Calculated properties

Within r2SCAN meta-GGA, NbNi2Rh3Al2 [P3m1] is found to have a formation energy of -0.49 eV per atom.